First-principles data

According to hybrid DFT (HSE06), a NiMg5(110) slab (P4/mmm, tetragonal) (t_film = 8.8 Å) has a density of states N(E) averaged over approximately E_F ± 0.2 eV of 0.432 states/eV per atom.